Simulation summary

formula	space group	case	method	remark	result
cubic Ca7Sr	Fm-3m, cubic	La(Sr), 1 out of 4	DFT (r2SCAN)	-	density of electronic states g(E) within roughly 0.4 eV on either side of the Fermi level 1.156 states/eV per atom
trigonal Y2Ge	P31m, trigonal	As(Ge) (site 2 of 2), 1 out of 9	DFT (r2SCAN)	-	density of electronic states g(E) within roughly 0.4 eV on either side of the Fermi level 1.092 states/eV per atom
Mo4AlGeC2	P-6m2	-	DFT (LDA)	-	density of electronic states g(E) within roughly 0.4 eV on either side of the Fermi level 0.602 states/eV per atom
tetragonal Cu2Rh4Sc2B	I4/mmm, tetragonal	neutral Sc(Cu), calculated in a cell of 36 atoms	DFT-PBEsol	-	density of electronic states g(E) within roughly 0.4 eV on either side of the Fermi level 0.258 states/eV per atom
La2IrIn8	P4/mmm	neutral In-on-La antisite, 33-atom cell	hybrid DFT (HSE06)	-	density of electronic states g(E) within roughly 0.4 eV on either side of the Fermi level 0.353 states/eV per atom
rhombohedral AlGaPdLa	R3m, rhombohedral	Ge(Ga), 1 out of 8	vdW-DF2	-	density of electronic states g(E) within roughly 0.4 eV on either side of the Fermi level 0.672 states/eV per atom
monoclinic GaInAg2Au8	C2/m, monoclinic	-	DFT-PBEsol	-	density of electronic states g(E) within roughly 0.4 eV on either side of the Fermi level 0.296 states/eV per atom; Au4AgGa–Au4AgIn mixing energy (Cmmm endmembers as reference) 2.535 meV/atom
RuPdAs	F-43m	Ge substituting for As, 1 in 16	r2SCAN+D3(BJ)-ATM	-	density of electronic states g(E) within roughly 0.4 eV on either side of the Fermi level 0.499 states/eV per atom
Pb3CdSn2Te6	Pm	neutral Sn vacancy (site 2 of 2), 24-atom cell	DFT-PBEsol	-	density of electronic states g(E) within roughly 0.4 eV on either side of the Fermi level 0.297 states/eV per atom
hexagonal AlCuTi	P-6m2, hexagonal	neutral Al(Cu), calculated in a cell of 36 atoms	HISS	-	density of electronic states g(E) within roughly 0.4 eV on either side of the Fermi level 0.430 states/eV per atom
TaZr2S6	-	neutral Ta(Zr) in a sheet, calculated in a cell of 27 atoms	WC	doubtful: the cells may differ in a second way, such as a distortion that only some of them made, so their differences needn't come from the stated change	density of electronic states g(E) within roughly 0.4 eV on either side of the Fermi level 0.315 states/eV per atom
MoZrTi2Se8	-	Sb(Se) (next to 1 Mo and 2 Ti) in a sheet, 1 out of 16	hybrid DFT (HSE06)	-	density of electronic states g(E) within roughly 0.4 eV on either side of the Fermi level 0.099 states/eV per atom; spin polarisation near the Fermi level 26.36 %; total spin moment per cell 3 Bohr magnetons; maximum atom-resolved spin moment 2.014 Bohr magnetons
rhombohedral MoNbSe4	R3m, rhombohedral	neutral Nb(Mo), calculated in a cell of 24 atoms	GFN1-xTB (tight binding)	doubtful: it relaxed to a cell whose proportions differ from the given one's by over 8%	density of electronic states g(E) within roughly 0.4 eV on either side of the Fermi level 0.850 states/eV per atom
tetragonal InLa5Te4	I4/m, tetragonal	-	DFT-PBEsol	-	density of electronic states g(E) within roughly 0.4 eV on either side of the Fermi level 0.558 states/eV per atom
rhombohedral Bi3La8Te4Se	R-3m, rhombohedral	W(Bi), 1 out of 6	BEEF-vdW	-	density of electronic states g(E) within roughly 0.4 eV on either side of the Fermi level 0.673 states/eV per atom
B1 hafnium nitride	-	Mn(Hf), Mn doping level: 6.25%	DFT-PBEsol	doubtful	density of electronic states g(E) within roughly 0.4 eV on either side of the Fermi level 0.306 states/eV per atom; total spin moment per cell 4.199 Bohr magnetons; maximum atom-resolved spin moment 3.775 Bohr magnetons
hexagonal Ti3Se4	P6_3/m, hexagonal	N(Se) (6-fold site), N doping level: 12.5%	DFT (r2SCAN)	-	density of electronic states g(E) within roughly 0.4 eV on either side of the Fermi level 0.620 states/eV per atom
monoclinic Mo8P5	Pm, monoclinic	-	DFT (LDA)	-	density of electronic states g(E) within roughly 0.4 eV on either side of the Fermi level 0.561 states/eV per atom
orthorhombic AlAu5Pd6	Immm, orthorhombic	neutral V(Pd) (next to 2 Al, 6 Au and 5 Pd), calculated in a cell of 24 atoms	r2SCAN+SOC	-	density of electronic states g(E) within roughly 0.4 eV on either side of the Fermi level 0.377 states/eV per atom
cubic SnPdTi6	Pm-3, cubic	Zr(Ti), 1 out of 24	DFT (r2SCAN)	-	density of electronic states g(E) within roughly 0.4 eV on either side of the Fermi level 1.114 states/eV per atom
cubic GaMo4S8	-	W(Mo), W doping level: 25%	DFT (r2SCAN)	doubtful: the cells may differ in a second way, such as a distortion that only some of them made, so their differences needn't come from the stated change	density of electronic states g(E) within roughly 0.4 eV on either side of the Fermi level 0.274 states/eV per atom; spin polarisation near the Fermi level -17.86 %
Zr2PdAu3	P4mm	Cd substituting for Pd, 1 in 4	HSE12s	-	density of electronic states g(E) within roughly 0.4 eV on either side of the Fermi level 0.367 states/eV per atom
A15 V3Ge	-	Sn(V), 1 out of 24	rev-vdW-DF2	-	density of electronic states g(E) within roughly 0.4 eV on either side of the Fermi level 1.002 states/eV per atom
rhombohedral SnGe4Si9	R3m, rhombohedral	neutral Si(Ge) (next to 1 Si and 3 Sn), calculated in a cell of 42 atoms	DFT-PBEsol	-	density of electronic states g(E) within roughly 0.4 eV on either side of the Fermi level 0.093 states/eV per atom